{"compound": "MgAu2Ga", "space_group": "P6_3/mmc", "method": "r2SCAN meta-GGA", "phonon energy ħω below which 50% of the resistivity ρ(77 K) arises [meV]": 8.2}
{"compound": "CaNi3Ga2", "space_group": "P6/mmm", "method": "r2SCAN meta-GGA", "phonon energy ħω below which 50% of the resistivity ρ(77 K) arises [meV]": 12}
{"compound": "Nb7Ru", "space_group": "I4/mmm", "method": "r2SCAN meta-GGA", "phonon energy ħω below which 50% of the resistivity ρ(77 K) arises [meV]": 19}
{"compound": "Pt3In7", "space_group": "Im-3m", "method": "r2SCAN meta-GGA", "phonon energy ħω below which 50% of the resistivity ρ(77 K) arises [meV]": 9.1}
{"compound": "HfZr2C3", "space_group": "P-3m1", "method": "PBEsol + SOC", "phonon energy ħω below which 50% of the resistivity ρ(77 K) arises [meV]": 19}
{"compound": "Zr6CuBi2", "space_group": "P-62m", "method": "PBEsol + SOC", "phonon energy ħω below which 50% of the resistivity ρ(77 K) arises [meV]": 12}
{"compound": "Y2AgAu3Al4", "space_group": "P-4m2", "method": "PBEsol + SOC", "phonon energy ħω below which 50% of the resistivity ρ(77 K) arises [meV]": 10}
{"compound": "Pt2Te", "space_group": "P6_3/mmc", "method": "r2SCAN meta-GGA", "phonon energy ħω below which 50% of the resistivity ρ(77 K) arises [meV]": 9.5}
{"compound": "Er4Rh7Sb6", "space_group": "Im-3m", "method": "r2SCAN meta-GGA", "phonon energy ħω below which 50% of the resistivity ρ(77 K) arises [meV]": 12}
{"compound": "Sr2CuGe3", "space_group": "Fmmm", "method": "r2SCAN meta-GGA", "phonon energy ħω below which 50% of the resistivity ρ(77 K) arises [meV]": 12}
{"compound": "Ca2Pt3CuSi4", "space_group": "P-4m2", "method": "r2SCAN meta-GGA", "phonon energy ħω below which 50% of the resistivity ρ(77 K) arises [meV]": 7.9}
{"compound": "CuAuSn", "space_group": "I4/mmm", "method": "r2SCAN meta-GGA", "phonon energy ħω below which 50% of the resistivity ρ(77 K) arises [meV]": 6.7}